NaAgSe (P4/nmm) by MACE-MPA-0 (machine-learned potential) => V/N 22.3 Å^3/atom
InGa3TeSe3 (P3m1) by HSE03 => calculated band gap E<sub>g</sub> 0.81 eV
CdZn2Te3 (C2221), +2.25% biaxial strain in the (100) plane, other dimensions held by HSE06@PBE => calculated minimum direct energy gap 1.514 eV
Mg<sub>3</sub>FeSi<sub>2</sub>O<sub>8</sub> (Pmc2<sub>1</sub>) by r²SCAN => largest single-site spin moment (m<sub>max</sub>) 3.658 μB